Computed values

RhAl (Pm3̄m, cubic), Au solute, chemical potentials bounded by the elemental phases or spontaneous vacancy formation, competing compounds not considered by optB86b-vdW on r2SCAN geometries (remark: the same calculation in r2SCAN missed its lab check) → equilibrium activation energy of diffusion by Al vacancies, from its most stable site (Rh-rich) 2.58 eV, equilibrium activation energy of diffusion by Al vacancies, from its most stable site (Al-rich) 5.85 eV